In experiments on PtNi (disordered, Fm-3m), the saturation moment per atom is 0.25 μB (disordered, vibrating sample magnetometer). optB88-vdW predicts that rhombohedral Pt-Ni compound PtNi (R-3m, no. 166) has a magnetic moment per atom of 0.50 μB per atom.
HSEsol predicts that orthorhombic GaCrS2I2 (Pmm2, no. 25) has a magnetic moment per atom of 0.50 μB per atom.
PBE+U gives trigonal barium copper vanadium fluoride (BaCuVF6) (P-31c, no. 163) a magnetic moment per atom of 0.22 μB per atom.
r2SCAN gives rhombohedral CeC3O6H3 (R3m, no. 160) (under biaxial strain of +2% in the (0001) plane) a magnetic moment per atom of 0.08 μB per atom.